Computed values

BeZnGe2As4 (space group I-4), (100) surface, 8.3 Å film; DFT-HSE06; ionization potential 5.3 eV